copper zinc cobalt sulfide CuZn2CoS4 in I-42m, (102) surface plane by DFT (r2SCAN) => work function φ 5.77 eV
Be4Si3C5 in I-4m2, interstitial hydrogen atom by a hydrogen-like model (on r²SCAN's band mass) (remark: a hydrogen-like estimate) => donor level below the CBM 0.03 eV, trap depth of the deepest defect level, relative to the nearest band edge 0.03 eV
NbPtAl intermetallic in Imma, (101) surface plane by DFT (r2SCAN) => surface formation energy 2.30 J/m2
WSi2O7 in P42212 by hybrid DFT (HSE06) => calculated direct band gap 4.89 eV
zirconium cadmium boride Zr2CdB3 in P-3m1 by DFT (r2SCAN) => incompressibility 152 GPa
lanthanum platinum silicide LaPt2Si2 in P4/nmm by DFT (r2SCAN) => crystal density 10.62 g/cc, energy relative to competing phases -83 meV atom⁻¹, E_coh per atom 6.11 eV per atom, DOS at the Fermi level 0.49 per eV per atom
barium silver molybdenum oxide Ba4AgMo5O20 in P-1 by r²SCANh => crystal density 4.99 g/cc, energy relative to competing phases 39 meV atom⁻¹
scandium gallium oxide ScGa3O6 in R-3 by DFT (r2SCAN) => volume 10.1 Å³ per atom
lanthanum rhodium oxide LaRhO3 in Pnma by hybrid DFT (HSE06) => total magnetic moment per atom 0.00 Bohr magnetons per atom
barium copper oxide Ba2Cu2O3 in C2/m by DFT (r2SCAN) => total magnetic moment per atom 0.00 Bohr magnetons per atom
Si2H2S3 in Pnma by HSE06+D3 => calculated direct band gap 4.76 eV, crystal density 1.91 g/cc, energy relative to competing phases 46 meV atom⁻¹
α-quartz GeO2, interstitial silver atom by DFT (r2SCAN) (remark: may include the filling of a band) => binding energy (BE) of one additional Ag atom -3.11 eV